ScGa$_2$Al$_2$N$_5$ in P1 by HSE (remark: doubtful: it includes the strain energy of another functional's geometry) → configurational energy (C2/m ordering taken as zero) 12.67 meV per atom
ordered PbSe$_{0.5}$Te$_{0.5}$ in Cm by PET-OMat-S (machine-learned potential) → configurational energy (C2/m ordering taken as zero) -5.861 meV per atom
YScN$_2$ in Cm by GGA-PBE (remark: doubtful: it includes the strain energy of another functional's geometry) → configurational energy (C2/m ordering taken as zero) -4.114 meV per atom
YSc2In2N5 in P-1 by WC (remark: doubtful: it includes the strain energy of another functional's geometry) → configurational energy (C2/m ordering taken as zero) 9.956 meV per atom
Pb$_3$Se$_2$Te in C2/c by MACE-MPA-0 (machine-learned potential) → configurational energy (C2/m ordering taken as zero) 3.250 meV per atom
AlTaO4 in P-1, P-1 order with 71% unlike pairs by MACE-MPA-0 (machine-learned potential) → configurational energy (C2/m ordering taken as zero) 8.185 meV per atom
MgZnO2 in P4/mmm by LDA (remark: doubtful: it includes the strain energy of another functional's geometry) → configurational energy (C2/m ordering taken as zero) -5.293 meV per atom
ordered PbS$_{0.75}$Te$_{0.25}$ in P1 by PET-OMAD-S (machine-learned potential) → configurational energy (C2/m ordering taken as zero) -0.009 meV per atom
Hf$_2$CN in Cm by revTPSS (remark: doubtful: it includes the strain energy of another functional's geometry) → configurational energy (C2/m ordering taken as zero) -8.156 meV per atom
ordered Sn$_{0.5}$Ge$_{0.5}$Te in C2/m, R$\bar{3}$m-ordered by HSE (remark: doubtful: it includes the strain energy of another functional's geometry) → configurational energy (C2/m ordering taken as zero) -7.573 meV per atom
ordered PbS$_{0.5}$Se$_{0.5}$ in C2/c by GGA-PBEsol (remark: doubtful: it includes the strain energy of another functional's geometry) → configurational energy (C2/m ordering taken as zero) -0.004 meV per atom
WMo3N4 in Fmm2 by SCAN (remark: doubtful: it includes the strain energy of another functional's geometry) → configurational energy (C2/m ordering taken as zero) -0.375 meV per atom